Computed values

* magnesium orthotellurate (No. 146): r²SCAN density of states effective mass for electrons 0.47 m₀, effective conduction band density of states (300 K) 8.1e+18 cm⁻³, energy difference between the first and second conduction bands 4.45 eV, valence-band hole effective mass 7.0 m₀, mdh* 17 m₀, NV (300 K) 1.7e+21 cm⁻³
* CoCrGe (No. 62): r²SCAN density of states effective mass for electrons 7.2 m₀, effective conduction band density of states (300 K) 4.9e+20 cm⁻³, energy separation to the next conduction band of the same spin 0.00 eV, valence-band hole effective mass 1.6 m₀, mdh* 1.9 m₀, NV (300 K) 6.5e+19 cm⁻³